Simulation summary

## (2×1) reconstruction of clean Si(001), band of the rock of AsH2 bonded to Si (one mode per cell) at the reacting site after the step AsH3(g) → AsH2* + H* (at neighbouring atoms of two dimers in one row (bare Si and bare Ge)), supercell cross-section 2.4 nm²
r2SCAN+rVV10 results
remark: the product may have lower forms
harmonic wavenumber: 625 cm-1
harmonic wavenumber with D in place of H: 459 cm-1

## a-SiO2 terminated by OH at an areal density of 4.1 nm⁻², gain peak (mostly the Si-O stretch of O bonded to Hf and Si) in the infrared difference spectrum (after less before, reacting groups only, field normal to the surface, 20 cm-1 line width) of the step O-H* + Hf(NEtMe)4 → O-Hf(NEtMe)3* + HNEtMe, supercell cross-section 1.5 nm²
r2SCAN+rVV10 results
remark: such values missed their lab check in r2SCAN+rVV10; one small patch, and a learned potential made the glass; the product may have lower forms
harmonic wavenumber: 1074 cm-1

## β-Si3N4, nitrogen-on-silicon antisite defect, charge 0, C1 symmetry, local vibrational mode: the highest of 3 found about its light atoms, mostly of atoms other than the defect's N, in a phonon gap
r²SCAN results
remark: its lab check passed, but had no case like this; further local modes may be missing
harmonic wavenumber: 830 cm-1

## monoclinic HfO2, complex formed by a nitrogen-for-oxygen substitution and a nitrogen-for-oxygen substitution, charge +4, at a 3-fold site of O, C1 symmetry, local vibrational mode: the only one, mainly a stretch of N-N
r²SCAN results
remark: its lab check passed, but had no case like this
harmonic wavenumber: 2235 cm-1
harmonic wavenumber (¹⁵N in place of ¹⁴N at both of the defect's N): 2159 cm-1